With DFT-HSE06, we obtain for Zn₄GeTe₅ in P3m1 a calculated energy band gap of 1.61 eV.

With r2SCAN+rVV10, we obtain for lithium borocarbide (LiBC) in P6₃/mmc a calculated energy band gap of 1.07 eV.

Calculations on Sb₉Te in R3̄m with r2SCAN+rVV10 yield a calculated energy band gap of 0.00 eV.

Calculations on Li2AgSbS4 in I-42m with DFT-HSE06 yield a calculated energy band gap of 2.54 eV.